Simulation summary

Task: estimate the r2SCAN result for V2Ni4Cu3 [C2/m, monoclinic].
Answer: E_form -0.11 eV/atom

Task: estimate the r²SCAN+rVV10 result for Mg2HfTe4 [Cmmm, orthorhombic].
Answer: E_form -0.95 eV/atom